We ran hybrid DFT (HSE06) on a Mn-for-Hf substitution in HfO4Si (space group I41/amd) (charge +2, spin 5/2, about Cs symmetry, nucleus: O with 1 Si at 1.66 Å, 1 Mn at 1.85 Å and 1 Hf at 2.21 Å, 1.85 Å from the atom with the most spin) and found that its isotropic ¹⁷O HFCC is 1.05 MHz, its axial component of the ¹⁷O hyperfine tensor, (A∥ − A_iso)/2 is 3.82 MHz, its N↑ − N↓ in the atom's Voronoi cell is -0.055 electrons, its spin-up minus spin-down s occupation in the atom's PAW sphere is -0.001 electrons and its p-projected spin magnetization within the atom's PAW sphere is -0.059 electrons.
We ran DFT (r2SCAN) on an O atom (bonded to 1 In and 3 Zn; 4.00 Å from the defect) at an O vacancy holding two H (charge 0; as two H on metals; the missing O was bonded to 1 In and 3 Zn; nearest metals Zn at 1.9 Å, Zn at 2.0 Å, In at 2.1 Å, Zn at 2.7 Å and Zn at 2.9 Å) in a-InZnO (In:Zn = 1:2) (remark: not checked against measurements; a learned potential made the glass; with the core hole its sign may differ) and found that its initial-state contribution to the O 1s binding energy shift from the average over O atoms in the defect-free film is -0.08 eV and its initial-state chemical shift of the O 1s XPS binding energy from the same atom's defect-free value is -0.04 eV.
When a gain peak (mostly the bend of OH bonded to Si) in the infrared difference spectrum (after less before, reacting groups only, field normal to the surface, 20 cm-1 line width) of the step O-H* + HfCp(NMe2)3 → O-Hf(NMe2)3* + CpH on hydroxylated α-cristobalite SiO2(101) (single silanols, 4.9 OH/nm²) (1.6 nm² per periodic cell) is calculated with r2SCAN+rVV10 (remark: not checked against measurements; the product may have lower forms), the gain in integrated IR intensity per cell, taken as that of one line of matching height is 25 km/mol.
When the dissociation of adsorbed Al(CH3)2Cl into adsorbed Al(CH3)Cl and CH3 on Al-terminated RuAl(100) with 13.0 preadsorbed F atoms per nm² (slab cell with a surface area of 1.07 nm²) is calculated with harmonic transition-state theory on RPBE//rev-vdW-DF2 (remark: the surface itself rearranges; the layer rearranges into a higher form than its reference, and a lower one may exist; an adsorbed state may be short-lived; the barrier may be too high, as the path starts above the reactants' lowest state; may be too fast, as any rise to the separated fragments isn't counted), the base-10 logarithm of the forward reaction rate constant in s⁻¹ at 200 °C is 3.1, the base-10 logarithm of the forward reaction rate constant in s⁻¹ at 300 °C is 4.6 and the base-10 logarithm of the forward reaction rate constant in s⁻¹ at 400 °C is 5.7.
We ran RPBE//r2SCAN+rVV10 on the reaction O(g) → O(surface) on Ge(111)–H (one H per surface Ge) after uptake of 0.8 O per nm² (1.25 nm² slab cell) (remark: r2SCAN+rVV10 missed its lab check on metals) and found that its mean ΔE_rxn from zero up to this coverage is -5.16 eV.
When polar orthorhombic (Pca21) Hf0.25Zr0.75O2 with Sr on 6.25% of the cation sites and compensating vacancies on 3.12% of the O sites (cell and ions relaxed to zero stress, single Zr23Hf7Sr2O62 SQS cell, single-domain state, 1 along the long axis, 3 along P measured from the fluorite phase) is calculated with r2SCAN+rVV10 (remark: not checked against measurements), the elastic stiffness C44 is 84 GPa, the elastic stiffness C55 is 75 GPa and the elastic stiffness C66 is 102 GPa.
We ran rev-vdW-DF2 with HSE06 band edges on a F-for-P substitution in ordered In0.25Al0.75P (space group P-43m) (chemically ordered alloy, elemental reservoirs (Δμ_i = 0 for all species)) (remark: not checked against measurements) and found that its defect formation energy at mid-gap is -1.76 eV and its energetically most favorable charge state, Fermi level halfway between VBM and CBM is 0.00 e.
We ran HISS on Cl occupying the oxygen site in amorphous 2:1:2 In-Ga-Zn oxide (remark: a learned potential made the glass; not checked against measurements) and found that its standard deviation across sites of the reaction energy ΔE for V_O (q = +2) + ½Cl2 → filled vacancy (q = +1) at E_F = E_CBM is 0.51 eV.
We ran optB86b-vdW on a parallel bilayer of GaSe-type AlSe on SnS2 midway between AbC AbbA and AbC BccB stacking (stacking sequence read from the bottom up, capital letters denote anions, lattice-matched by strain) (remark: not checked against measurements; sensitive to the choice of valence shells) and found that its energy relative to AbC AbbA stacking is 17.39 meV per unit cell and its interlayer gap Δz between the interfacial atomic planes is 3.218 Å.
When a Si-for-Ga substitution next to an Al-for-Ga substitution in beta-Ga2O3 (space group C2/m) (charge +1, at a 6-fold site of Ga and a 4-fold site of Ga, Cs symmetry, atom: the defect's Si, with 4 O as neighbours) is calculated with DFT (r2SCAN), the largest eigenvalue of the on-site force-constant matrix (all other atoms held fixed) is 43.3 eV/Å², the middle eigenvalue of the on-site force-constant matrix with all other atoms held fixed is 41.9 eV/Å² and the on-site IFC (softest axis, other atoms fixed) is 37.2 eV/Å².
We ran RPBE//r2SCAN+rVV10 on the etch step *TiCl + HCl(g) → *TiCl-Cl + H (on 1 O) (HCl splitting its H-Cl bond; once the site has reacted with 1 HCl) on unmodified anatase TiO2(001) (1.28 nm² slab cell) (remark: not checked against measurements; a barrierless path may exist; a higher saddle may lie on the way; other bonds change too; the product isn't quite the equation's; the saddle covers only a later part of the step; the saddle covers only part of the step; the surface is metastable, as it has a lower form) and found that its reverse barrier is 0.58 eV.
We ran DFT (r2SCAN) on an O atom (bonded to 2 Ga and 1 Zn; 3.06 Å from the defect) at an O vacancy with one H 3.5 Å away (charge -1; as H on metal; the missing O was bonded to 2 Ga and 1 Zn; the metals nearest to the vacant site are Ga at 1.3 Å, Ga at 1.8 Å, Zn at 2.1 Å, Ga at 3.2 Å and Ga at 3.5 Å) in a-GaZnO (Ga:Zn = 2:1) (remark: such values missed their lab check; a learned potential made the glass; metals trap two of the electrons) and found that its ¹⁷O NMR quadrupolar coupling parameter C_Q is 5.51 MHz and its η (EFG) is 0.36.
When the band of the wag of CH2 bonded to C and N (mixed with the umbrella of CH3 bonded to C; one mode per cell) at the reacting site after the step N-Hf(NH2)(NEtMe)2* + NH3 → N-Hf(NH2)2(NEtMe)* + HNEtMe (earlier: Hf(NEtMe)4 binds at N-H and loses NEtMe as HNEtMe, then NH3 replaces the grafted group's NEtMe with NH2, releasing HNEtMe) on β-Si3N4(0001) with 6.0 NH2 and 6.0 NH per nm² (1.5 nm² cell) is calculated with DFT (PBEsol) (remark: such values missed their lab check in r2SCAN+rVV10; the product may have lower forms), the harmonic normal-mode frequency is 1334 1/cm.
When the Cl-decorated V_O near the interface between amorphous HfO2 and monolayer MoS2 (distance from interface 1 into the amorphous HfO2: 1.1 Å) is calculated with r2SCAN+rVV10 (remark: one site in one model; the defect moves or rebonds away from this site; a lower structure may be missing; not checked against measurements), the energy to remove the bound Cl as a free atom, with E_F at the VBM of monolayer MoS2 is 1.55 eV, the ΔE_b (positive if bound) vs. a free Cl atom, E_F = (E_VBM + E_CBM)/2 of monolayer MoS2 is 2.41 eV and the Cl binding energy vs. the free atom, positive when bound, E_F at the 1L-MoS2 CBM is 3.28 eV.
We ran optB88-vdW//rev-vdW-DF2 on the elementary step HCOOH* → HCO* + OH* over Ir(111) in the presence of 7.8 preadsorbed CO species per nm² (slab cell with a surface area of 1.03 nm²) (remark: the same calculation in rev-vdW-DF2 missed its lab check on clean surfaces' barriers; the layer rearranges into a higher form than its reference, and a lower one may exist) and found that its activation energy from the adsorbed reactant is 0.70 eV, its E_a of the reverse step, with the products adsorbed apart as the reference is 0.23 eV and its difference in gas-referenced transition-state energy between the covered and clean surfaces (covered − clean) is 0.51 eV.
When polar Pca2₁ HfO2 with cation-site fractions of 6.25% Ba and 12.5% Nb (stress-free, Hf26Nb4Ba2O64 SQS supercell, one configuration) is calculated with r2SCAN+rVV10, the crystal volume per cation-sublattice site is 33.81 Å³ and the average polar anion displacement relative to the fluorite structure is 0.301 Å.